DFT results

Crystal & Symmetry & System & Theory & Remark & E$_{surf}$ [J m⁻²] \\
\hline
Ga$_{5}$N$_{2}$PAs$_{2}$ (11$\bar{2}$0) & R3m & 3.6 Å thick film & DFT-HSE06 & doubtful: it includes the strain energy of another functional's geometry & 0.18 \\
InAg$_{3}$Au (11$\bar{2}$0) & R3m & 10.4 Å thick film & DFT-PBEsol & - & 0.86 \\
TiTa & P4/nmm & (100) surface, 11.4 Å film & SG4 & - & 2.25 \\
InGaNAs & P3m1 & (11-20) surface, 5.6 Å film & WC & doubtful: it includes the strain energy of another functional's geometry & 0.77 \\
Ag2Te2Se & C2/m & (100) surface, 3.5 Å film & DFT-PBEsol & - & 0.36 \\
K2Pb2AsSb & P3m1 & (11-20) surface, 8.8 Å film & DFT-PBEsol & - & 0.36 \\
Ga$_{2}$AgAu$_{4}$La (11$\bar{2}$0) & R$\bar{3}$m & 6.7 Å thick film & HSEsol & doubtful: it includes the strain energy of another functional's geometry & 0.97 \\
Al$_{2}$MgB$_{6}$ (10$\bar{1}$0) & P6/mmm & 4.5 Å thick film & DFT-HSE06 & doubtful: it includes the strain energy of another functional's geometry & 3.01 \\
chromium gallium carbide (11$\bar{2}$0) & R$\bar{3}$m & 8.5 Å thick film & DFT-r2SCAN & doubtful: it includes the strain energy of another functional's geometry & 1.82 \\
PtTiSr$_{2}$O$_{6}$ (100) & I4/m & 8.2 Å thick film & DFT-HSE06 & - & 1.35 \\
MgCdTe2 & Pmn21 & (100) surface, 11.4 Å film & optB88-vdW & - & 0.37 \\
Zn$_{2}$IrGe (0001) & P6$_{3}$/mmc & 12.3 Å thick film & r²SCAN+rVV10 & doubtful: it includes the strain energy of another functional's geometry & 1.41 \\
LaRu2GeN & Cmcm & (100) surface, 5.9 Å film & r²SCAN+SOC & doubtful: it includes the strain energy of another functional's geometry & 1.78 \\
RuMnScSi$_{2}$ (100) & I$\bar{4}$m2 & 7.7 Å thick film & HSEsol & doubtful: it includes the strain energy of another functional's geometry & 2.22 \\
In4SbTe3 & I4/mmm & (100) surface, 15.3 Å film & DFT-PBEsol & - & 0.30 \\
Zn$_{3}$Pt$_{2}$Rh (110) & P4/mmm & 10.7 Å thick film & PET-OMat-S (machine-learned potential) & - & 1.30 \\
InAu$_{3}$Y$_{3}$Mg$_{2}$ (010) & Amm2 & 19.5 Å thick film & DFT-PBEsol & - & 1.44 \\
NiIrSrSb$_{2}$ (100) & P4/nmm & 9.1 Å thick film & HISS & doubtful: it includes the strain energy of another functional's geometry & 0.90 \\
Ti3RhPt2 & P4/mmm & (110) surface, 8.0 Å film & WC & doubtful: it includes the strain energy of another functional's geometry & 2.46 \\
Sn$_{2}$InPd$_{2}$RhY$_{3}$ (110) & Amm2 & 3.6 Å thick film & AM05 & doubtful: it includes the strain energy of another functional's geometry & 1.37 \\
Ag$_{2}$Au$_{3}$Ba$_{3}$ (110) & Cmcm & 8.8 Å thick film & r²SCAN+D3(BJ)-ATM & - & 0.72 \\
Al$_{3}$ZnTi$_{2}$ (100) & Cmmm & 5.8 Å thick film & PET-MAD-S 1.6 (machine-learned potential) & - & 2.00 \\
Zr$_{2}$Hf$_{5}$N$_{2}$ (010) & C2/m & 6.6 Å thick film & DFT-PBEsol & - & 1.79 \\
GaRhRuZr (110) & F$\bar{4}$3m & 6.6 Å thick film & DFT-r2SCAN & - & 2.12 \\
NbLaSi$_{3}$ (11$\bar{2}$0) & P6$_{3}$/mmc & 12.4 Å thick film & PET-MAD-S 1.6 (machine-learned potential) & - & 1.63 \\
Ru$_{4}$GeSi$_{3}$ (110) & P4/mmm & 4.1 Å thick film & PET-OMat-S (machine-learned potential) & - & 1.64 \\
AgW$_{6}$ (10$\bar{1}$0) & R$\bar{3}$ & 6.9 Å thick film & EAM (force field) & - & 2.05 \\
VGeO4 & I41md & (110) surface, 4.4 Å film & DFT-PBEsol & - & 0.96 \\
MnCrVGe (110) & F$\bar{4}$3m & 8.1 Å thick film & r²SCAN+rVV10 & doubtful: it includes the strain energy of another functional's geometry & 2.04 \\
Mo$_{3}$Ti (010) & Cmmm & 6.7 Å thick film & DFT-HSE06 & doubtful: it includes the strain energy of another functional's geometry & 3.02 \\
NbScB$_{3}$ (001) & Cmcm & 10.9 Å thick film & optPBE-vdW & doubtful: it includes the strain energy of another functional's geometry & 3.25 \\
CoTa$_{2}$ (100) & I4/mcm & 9.1 Å thick film & SG4 & doubtful: it includes the strain energy of another functional's geometry & 3.32 \\